DFT results

Ta2MnB2 (No. 127), gap: HSE06, wavelength: 248, period: 100, width: 30, height: 150; an index that was given by hand (remark: with an index that was given by hand); wire-grid extinction ratio at 248 nm: 32.1 dB; wire-grid transmittance at 248 nm: 46 %; film's refractive index n at 248 nm: 2.24; film's extinction coefficient k at 248 nm: 2.45